First-principles data

VSr4O6 [R-3c, No. 167]; DFT-r2SCAN; total magnetic moment per atom: 0.00 μB per atom